We ran PBE on a (101) slab of Ir₂Cu (space group I4/mcm) (8.8 Å film) and found that its average DOS within approximately ±0.2 eV of the Fermi level is 1.088 states/eV per atom. We ran LDA on a (112̄0) slab of FeCoSi₄ (space group R3̄m) (7.6 Å film) (remark: doubtful) and found that its average DOS within approximately ±0.2 eV of the Fermi level is 0.667 states/eV per atom. We ran PBEsol on a thin (110)-oriented layer of Cs (cesium) (about 8 Å thick, with Ba for the outermost Cs) and found that its average DOS within approximately ±0.2 eV of the Fermi level is 1.926 states/eV per atom. When FeB-type lanthanum monosilicide is calculated with PBEsol, the average DOS within approximately ±0.2 eV of the Fermi level is 0.897 states/eV per atom. We ran BLYP on rock-salt scandium phosphide and found that its average DOS within approximately ±0.2 eV of the Fermi level is 0.121 states/eV per atom. We ran PBE on a (001) slab of bcc iron (space group Im3̄m) (4.2 Å film) and found that its average DOS within approximately ±0.2 eV of the Fermi level is 1.222 states/eV per atom, its spin polarisation in the vicinity of the Fermi level is -69.26 % and its maximum spin magnetic moment on a single atom is 2.916 Bohr magnetons. When a (111) slab of B32 LiCd (7.8 Å film) is calculated with PBE, the average DOS within approximately ±0.2 eV of the Fermi level is 0.372 states/eV per atom. We ran PBE on a (110) slab of LaIr₂As₂ (space group P4/nmm) (8.7 Å film) and found that its average DOS within approximately ±0.2 eV of the Fermi level is 0.528 states/eV per atom. We ran PBE on a (101) film of AgIn2 (about 9 Å thick, with Au for the outermost In) (remark: doubtful) and found that its average DOS within approximately ±0.2 eV of the Fermi level is 0.408 states/eV per atom. When the (110) surface of AgCuAl2 (space group P4mm) (9.9 Å film) is calculated with PBE, the average DOS within approximately ±0.2 eV of the Fermi level is 0.428 states/eV per atom. We ran r2SCAN on a (001) slab of NbIrSi (space group Pnma) (7.3 Å film) and found that its average DOS within approximately ±0.2 eV of the Fermi level is 0.691 states/eV per atom. We ran PBE on the (101) surface of L10 NiFe (space group P4/mmm) (16.5 Å film) and found that its average DOS within approximately ±0.2 eV of the Fermi level is 0.776 states/eV per atom, its spin polarisation in the vicinity of the Fermi level is -56.44 % and its maximum spin magnetic moment on a single atom is 2.814 Bohr magnetons. We ran PBE on a (010) slab of HfZr₅N₆ (space group C2/m) (14.5 Å film) and found that its average DOS within approximately ±0.2 eV of the Fermi level is 0.363 states/eV per atom. When a (100) slab of FeCoPt (space group Imm2) (6.6 Å film) is calculated with PBEsol, the average DOS within approximately ±0.2 eV of the Fermi level is 1.066 states/eV per atom, the spin polarisation in the vicinity of the Fermi level is -54.80 % and the maximum spin magnetic moment on a single atom is 2.983 Bohr magnetons. We ran PBE on a (112̄0) slab of HfMoN₂ (space group P6̄m2) (7.3 Å film) and found that its average DOS within approximately ±0.2 eV of the Fermi level is 0.543 states/eV per atom. When CoNiCu₂ (space group I4̄m2) is calculated with PBEsol, the average DOS within approximately ±0.2 eV of the Fermi level is 1.245 states/eV per atom, the mean Fermi velocity ⟨vF⟩ is 2.120 10⁵ m/s, the spin polarisation in the vicinity of the Fermi level is -72.06 % and the maximum spin magnetic moment on a single atom is 1.518 Bohr magnetons. When a (010) slab of TiGeSi (space group Fdd2) (6.4 Å film) is calculated with WC, the average DOS within approximately ±0.2 eV of the Fermi level is 0.975 states/eV per atom. When a (100) slab of TiNiSi₂ (space group Pmn2₁) (7.6 Å film) is calculated with r2SCAN+rVV10, the average DOS within approximately ±0.2 eV of the Fermi level is 0.416 states/eV per atom. We ran PBEsol on a (010) slab of TiPdSi₂ (space group P2₁/m) (5.3 Å film) and found that its average DOS within approximately ±0.2 eV of the Fermi level is 0.644 states/eV per atom. We ran r2SCAN on a (0001) slab of C40 vanadium disilicide (10.6 Å film) and found that its average DOS within approximately ±0.2 eV of the Fermi level is 0.411 states/eV per atom, its spin polarisation in the vicinity of the Fermi level is -6.89 % and its maximum spin magnetic moment on a single atom is 1.457 Bohr magnetons. When PtPdGe₂ (space group P2₁/m) is calculated with PW91, the average DOS within approximately ±0.2 eV of the Fermi level is 0.260 states/eV per atom. We ran PBE on a (110) film of RuNiAl2 (about 10 Å thick) and found that its average DOS within approximately ±0.2 eV of the Fermi level is 0.521 states/eV per atom. When a thin (001)-oriented layer of IrCo (about 9 Å thick ({311} on the underlying cubic axes)) is calculated with PBE, the average DOS within approximately ±0.2 eV of the Fermi level is 1.671 states/eV per atom, the spin polarisation in the vicinity of the Fermi level is -12.54 % and the maximum spin magnetic moment on a single atom is 1.503 Bohr magnetons. When TiNiSi (space group P4/nmm) is calculated with PBEsol, the average DOS within approximately ±0.2 eV of the Fermi level is 0.544 states/eV per atom. When a sheet of CoSb2Te4 (space group R-3m) (2 layers) is calculated with rev-vdW-DF2, the average DOS within approximately ±0.2 eV of the Fermi level is 0.485 states/eV per atom, the spin polarisation in the vicinity of the Fermi level is 46.65 % and the maximum spin magnetic moment on a single atom is 0.823 Bohr magnetons. When a (101̄1) slab of Au₂In₃Sn (space group R3̄m) (8.0 Å film) is calculated with PBEsol (remark: doubtful), the average DOS within approximately ±0.2 eV of the Fermi level is 0.405 states/eV per atom. When the (10-11) surface of GeSb2Te4 (space group R-3m) (7.3 Å film) is calculated with PBE, the average DOS within approximately ±0.2 eV of the Fermi level is 0.483 states/eV per atom. We ran PBE on a (100) slab of BaAg₂As₂ (space group I4/mmm) (6.7 Å film) and found that its average DOS within approximately ±0.2 eV of the Fermi level is 0.419 states/eV per atom. When a (110) film of HfCo (about 9 Å thick) is calculated with optB88-vdW, the average DOS within approximately ±0.2 eV of the Fermi level is 0.701 states/eV per atom. When LaCuSbO (space group P4/nmm) is calculated with PBE+D3(BJ), the average DOS within approximately ±0.2 eV of the Fermi level is 0.321 states/eV per atom. When a thin (100)-oriented layer of NaFeAs (sodium iron arsenide) (about 8 Å thick (on the ordered crystal's own axes)) is calculated with r2SCAN, the average DOS within approximately ±0.2 eV of the Fermi level is 0.544 states/eV per atom, the spin polarisation in the vicinity of the Fermi level is 34.16 % and the maximum spin magnetic moment on a single atom is 2.556 Bohr magnetons. We ran PBEsol on a thin (101̄0)-oriented layer of ordered Ta₀.₅Nb₀.₅N (about 10 Å thick) and found that its average DOS within approximately ±0.2 eV of the Fermi level is 0.408 states/eV per atom.